Simulation summary

Within HSE06 hybrid DFT, a neutral Co interstitial in CoAl2 (P4/mmm) (24-atom cell) is found to have a mean density of states in a window of roughly ±0.4 eV centred on E_F of 0.276 states/eV per atom.
A sheet of MnS6F2 (C2/m) (1 layer) was studied in r2SCAN+D3(BJ) (remark: not the ground state), where its magnetization M equals 0.6 Bohr magnetons per atom.
Within optB88-vdW, substitutional antimony on the silicon site in Al3 Si1 Sr1 (I4mm, tetragonal) (1 in 5) is found to have a mean density of states in a window of roughly ±0.4 eV centred on E_F of 0.403 states/eV per atom.
Within HSE06 hybrid DFT, Co1 Fe1 Mn2 (Cm, monoclinic) is found to have a mean density of states in a window of roughly ±0.4 eV centred on E_F of 0.845 states/eV per atom.
Substitutional yttrium on the strontium site in Ca1 In3 Pd4 Sr2 (C222, orthorhombic) (1 in 6) was studied in AM05, where its mean density of states in a window of roughly ±0.4 eV centred on E_F equals 0.568 states/eV per atom.
Within EAM (force field), the (100) surface of Pt2Ag5 (C2/m) (8.9 Å film) is found to have a surface energy of 1.9 J m-2.
Within GGA-PBEsol, a Co1 Fe4 Ga2(0001) slab (R-3m, rhombohedral) (5.8 Å film) is found to have an electron work function of 4.0 eV.
Al1 Ga3 O10 Si2 (Cm, monoclinic) was studied in evGW@r2SCAN, where its theoretical VBM–CBM gap equals 7.0 eV.